{"formula": "Sc4ZnS2", "sg": "No. 139", "xc": "r²SCAN", "G-modulus [GPa]": 53, "Young's modulus (Y) [GPa]": 132}
{"formula": "Ag2BeSnTe4", "sg": "No. 121", "xc": "r²SCAN", "G-modulus [GPa]": 17, "Young's modulus (Y) [GPa]": 44}
{"formula": "NiRh3", "sg": "No. 194", "xc": "r²SCAN", "G-modulus [GPa]": 102, "Young's modulus (Y) [GPa]": 269}
{"formula": "cubic Pb2MgTeO6", "xc": "r²SCAN", "G-modulus [GPa]": 72, "Young's modulus (Y) [GPa]": 183}
{"formula": "α-quartz-type GaAsO4", "sg": "No. 152", "xc": "r²SCAN", "G-modulus [GPa]": 23, "Young's modulus (Y) [GPa]": 58}
{"formula": "AsPO5", "sg": "No. 19", "xc": "r²SCAN", "G-modulus [GPa]": 76, "Young's modulus (Y) [GPa]": 189}
{"formula": "CuBeGaSe3", "sg": "No. 122", "xc": "r²SCAN", "G-modulus [GPa]": 38, "Young's modulus (Y) [GPa]": 98}
{"formula": "ScMgNb", "sg": "No. 129", "xc": "r²SCAN", "G-modulus [GPa]": 35, "Young's modulus (Y) [GPa]": 89}
{"formula": "TmMn2", "sg": "No. 194", "xc": "r²SCAN", "G-modulus [GPa]": 46, "Young's modulus (Y) [GPa]": 109}
{"formula": "Y4O4S3", "sg": "No. 38", "xc": "r²SCAN", "G-modulus [GPa]": 50, "Young's modulus (Y) [GPa]": 128}
{"formula": "Ag2MgSiSe4", "sg": "No. 7", "xc": "r²SCAN", "G-modulus [GPa]": 15, "Young's modulus (Y) [GPa]": 40}
{"formula": "Fe5Sn", "sg": "No. 164", "xc": "r²SCAN", "G-modulus [GPa]": 56, "Young's modulus (Y) [GPa]": 149}
{"formula": "Zr4NiRu3", "sg": "Im-3m", "xc": "r²SCAN", "G-modulus [GPa]": 75, "Young's modulus (Y) [GPa]": 197}
{"formula": "ScCo", "sg": "Pm-3m", "xc": "r²SCAN", "G-modulus [GPa]": 67, "Young's modulus (Y) [GPa]": 165}
{"formula": "ScCrSbO6", "sg": "Cc", "xc": "r²SCAN+U", "G-modulus [GPa]": 90, "Young's modulus (Y) [GPa]": 232}
{"formula": "Rb2InGe4As7", "sg": "P21/m", "xc": "r²SCAN+rVV10", "G-modulus [GPa]": 19, "Young's modulus (Y) [GPa]": 46}